| Crystal | Space group | Method | Result |
|---|---|---|---|
| sodalite-type Li₄Be₃(PO₄)₃Cl | - | r²SCAN | gap slope with pressure 65.4 meV/GPa; theoretical gap slope with log volume -4.79 eV; theoretical least direct gap slope with log volume -4.79 eV; hydrostatic bulk modulus 73.2 GPa |
| Li₄Sm₃DyTe₈ | R3̄m | r2SCAN+rVV10 | electron density of states mass 0.78 m_e; effective density of conduction states at 300 K 1.7e+19 per cm³; distance to the next conduction band 0.01 eV; hole mass 0.54 m_e; hole density of states mass 1.2 m_e; effective density of valence states at 300 K 3.3e+19 per cm³ |
| antimony trifluoride | Pnma | r2SCAN+rVV10 | mean Bader charge (Sb) 2.27 e; mean Bader charge (F) -0.76 e |
| Li₂Cr₃PaN₆ | C2/m | HSE | theoretical least direct gap 0.16 eV |
| FrPdPo | C2/m | r2SCAN+rVV10 | states at the Fermi level 0.35 per eV per atom |
| CsRb(IO3)2 | Pm | r²SCAN | energy above hull 3 meV/atom; cohesive energy 3.11 eV/atom; density 4.79 g/cm³; formation energy with spin-orbit coupling -0.997 eV/atom |
| YbCu₄Al₈ | I4/mmm | r²SCAN | states at the Fermi level per eV per atom of its element (Yb 5d) 0.36; states at the Fermi level per eV per atom of its element (Yb 4f) 0.49; states at the Fermi level per eV per atom of its element (Cu 3d) 0.056; states at the Fermi level per eV per atom of its element (Al 3p) 0.16 |
| AuSnNb2S4 | P-3m1 | r²SCAN | elastic constant (C11) 152 GPa; elastic constant (C12) 44.0 GPa; elastic constant (C13) 41.4 GPa; elastic constant (C33) 246 GPa; elastic constant (C44) 15.4 GPa; elastic constant (C14) 0.1 GPa |
| Na₂Y(CO₃)₂(OH) | C2/c | r2SCAN+rVV10 shifted to the HSE06 gap | onset of direct absorption at 1 per μm 6.84 eV; theoretical onset above band gap 0.12 eV; onset of direct absorption at 10 per μm 8.12 eV; direct absorption at 589 nm 0.00 per μm; efficiency of an ideal solar cell 0.5 μm thick by direct absorption 0.0 % |
| Mg2VO4 | I41/amd | r2SCAN+U | field gradient Vzz (Mg) -0.47 ×10²¹ V/m²; field gradient's asymmetry (Mg) 0.95; quadrupole coupling size (Mg) 2.24 MHz; highest NQR line (Mg) 0.598 MHz; field gradient Vzz (V) 8.80 ×10²¹ V/m²; field gradient's asymmetry (V) 0.00 |
| Tl2Ag2PuSe4 | C2/m | HSE | theoretical least direct gap 1.03 eV |
| Sr₃Au₂In | P4/mmm | r²SCAN | states at Fermi level with spin-orbit coupling 0.64 per eV per atom |
| Co2AlB2 | P4/mbm | r²SCAN | reflectance (450 nm) 36 %; reflectance (550 nm) 36 %; reflectance (633 nm) 46 %; reflectance (650 nm) 48 % |
| BiCu₃O₂(SeO₃)₂Cl | Pmmn | r2SCAN+U+rVV10 | other spins edge below the valence band top 0.02 eV; other spins edge above the conduction band bottom 1.85 eV |
| La₂MnTiO₆ | P2₁/c | HSE | theoretical band gap 3.24 eV |
| K₂InTiI₆ | P1 | HSE | sizes of the largest moments within atomic spheres (Ti) 0.94 μB |